Calculated properties

r2SCAN meta-GGA run on MnPdAuIn in F-43m finished: slope of ln(magnetic moment) vs. ln(volume) = 0.26, inverse volume compressibility = 127 GPa
r2SCAN meta-GGA run on SrCeBr6 in C2/m finished: non-SOC r2SCAN band gap = 1.30 eV
r2SCAN+rVV10 run on TeSe in Fm-3m finished: imaginary part of the dielectric constant due to interband transitions at 0.5 eV = 93, imaginary part of the dielectric constant due to interband transitions at 0.75 eV = 25, imaginary part of the dielectric constant due to interband transitions at 1 eV = 9.1, imaginary part of the dielectric constant due to interband transitions at 1.25 eV = 4.5, imaginary part of the dielectric constant due to interband transitions at 1.5 eV = 2.6, imaginary part of the dielectric constant due to interband transitions at 2 eV = 1.1
r2SCAN+U run on quadruple perovskite CaCu3Mn4O12 in Im-3 finished: E_form = -1.73 eV atom⁻¹
r2SCAN+rVV10 run on C24H34N2O10 in P-1 finished: E_form = -0.41 eV atom⁻¹
r2SCAN meta-GGA run on Sr2CaCu2 in P4/mbm finished: shear modulus G = 14.4 GPa, Young's modulus = 36.8 GPa, Poisson's ratio (μ) = 0.28, ρ = 3.78 g/cm3, inverse volume compressibility = 27.6 GPa, universal anisotropic index = 0.48
r2SCAN meta-GGA run on Zr2CrRh in P4/mmm finished: mean Bader charge on zirconium atoms = 1.23 e, mean Bader charge on chromium atoms = -0.84 e, mean Bader charge on rhodium atoms = -1.62 e
r2SCAN+rVV10 run on Rb2Pu2Br7 in Cmmm finished: density of states at the Fermi level with spin-orbit coupling = 0.87 per eV per atom
r2SCAN meta-GGA run on YPt2Si in Pnma finished: E_form = -1.24 eV atom⁻¹
r2SCAN meta-GGA run on Pd3In2P in Cmcm finished: DOS(EF) = 0.37 per eV per atom
r2SCAN+rVV10 run on K3TlNp2Se6 in C2/m finished: nearest-neighbour Np–Se distance = 2.68 Å, nearest-neighbour K–Se distance = 3.16 Å, nearest-neighbour Tl–Se distance = 3.18 Å
r2SCAN+U run on CsNpO2(CO3) in P63/mmc finished: 5p orbital population per Cs atom (occupied states) = 5.9, Cs 5p-band center vs. VBM (occupied states) = -7.26 eV, 6d orbital population per Np atom (occupied states) = 1.5, Np 6d-band center vs. VBM (occupied states) = -4.32 eV, 5f orbital population per Np atom (occupied states) = 3.9, Np 5f-band center vs. VBM (occupied states) = -1.25 eV
r2SCAN meta-GGA run on Zr3FeCo8 in R3m finished: E_form = -0.18 eV atom⁻¹
r2SCAN+U run on NaUF5·H2O in P21/c finished: calculated min. direct gap = 1.94 eV, calculated SOC-corrected band gap = 1.76 eV
r2SCAN+rVV10 run on BaSrPt in C2/m (remark: metallic, and in good metals electrons carry most of the heat) finished: B/G = 2.46, longitudinal sound velocity = 2.24 km s⁻¹, transverse wave speed cT = 1.15 km s⁻¹, average acoustic velocity = 1.29 km s⁻¹, θ_Debye = 111 K, minimum lattice thermal conductivity = 0.21 W/(m·K)
r2SCAN meta-GGA run on La2Au4Al3Si in P-4m2 finished: nearest-neighbour Au–Al distance = 2.56 Å, nearest-neighbour Au–Si distance = 2.56 Å, nearest-neighbour La–Al distance = 3.38 Å